When a (100) slab of perovskite yttrium orthoscandate (5.7 Å film) is calculated with PBE, the electron affinity (EA) is 2.5 eV.